Be1 In3 Zr5 in P6₃/mcm by r2SCAN => density ρ 7.08 g/cm3, formation energy with respect to competing phases 16 meV atom⁻¹, cohesive energy (E_coh) 4.74 eV/atom
Br1 Cl5 V3 in Cm by r2SCAN => density ρ 3.57 g/cm3, formation energy with respect to competing phases 63 meV atom⁻¹, cohesive energy (E_coh) 4.01 eV/atom
FeOsCl8 in Cmcm by r2SCAN+U+rVV10 => density ρ 3.43 g/cm3, formation energy with respect to competing phases 45 meV atom⁻¹
P3 Y4 in R3̄m by r2SCANh => density ρ 4.24 g/cm3
rock-salt BaTe in Fm-3m by PBE => density ρ 4.99 g/cm3, formation energy with respect to competing phases -911 meV atom⁻¹, cohesive energy (E_coh) 3.97 eV/atom; vs measured: density = 5.13 g/cm³ (298 K), cohesive energy = 707 kJ/mol, or 3.66 eV per atom (heats of formation)
Hf1 La1 Nb1 O6 in Imm2 by r2SCAN => density ρ 7.91 g/cm3, formation energy with respect to competing phases 288 meV atom⁻¹, cohesive energy (E_coh) 7.01 eV/atom
F6 Lu1 Mg1 Rb1 in F4̄3m by r2SCAN+rVV10 => density ρ 4.72 g/cm3, formation energy with respect to competing phases 83 meV atom⁻¹, cohesive energy (E_coh) 5.30 eV/atom
Ca2Ni4SiP3 in P4mm by r2SCAN => density ρ 5.06 g/cm3, formation energy with respect to competing phases 12 meV atom⁻¹, cohesive energy (E_coh) 4.63 eV/atom, electronic density of states at the Fermi level N(EF) 0.51 per eV per atom
Mo1 Nb2 Rh1 in P4₂/mmc by r2SCAN => density ρ 9.74 g/cm3, cohesive energy (E_coh) 6.17 eV/atom, electronic density of states at the Fermi level N(EF) 1.20 per eV per atom
Na1 O6 Ru1 Sr1 Ti1 in I4̄ by r2SCAN+rVV10 => density ρ 5.17 g/cm3, formation energy with respect to competing phases 6 meV atom⁻¹, cohesive energy (E_coh) 5.65 eV/atom
yttrium oxyiodide (YOI) in P4/nmm by r2SCAN+D3 => density ρ 5.42 g/cm3, formation energy with respect to competing phases -115 meV atom⁻¹
Nb4C3 in Pm-3m by r2SCAN => density ρ 7.69 g/cm3, formation energy with respect to competing phases 178 meV atom⁻¹, cohesive energy (E_coh) 7.44 eV/atom, electronic density of states at the Fermi level N(EF) 0.60 per eV per atom
Ba5 O11 Ti3 in Imm2 by r2SCAN => density ρ 6.02 g/cm3, formation energy with respect to competing phases 58 meV atom⁻¹, cohesive energy (E_coh) 6.18 eV/atom
UCrC2 in Pnma by r2SCAN => density ρ 11.12 g/cm3, formation energy with respect to competing phases 15 meV atom⁻¹, cohesive energy (E_coh) 6.25 eV/atom, electronic density of states at the Fermi level N(EF) 0.42 per eV per atom
I1 Rh1 Si1 in P4/nmm by optB86b-vdW => density ρ 5.15 g/cm3, electronic density of states at the Fermi level N(EF) 0.071 per eV per atom
Cl1 I1 Mn1 in Pmm2 by r2SCAN+U => density ρ 3.49 g/cm3, formation energy with respect to competing phases 75 meV atom⁻¹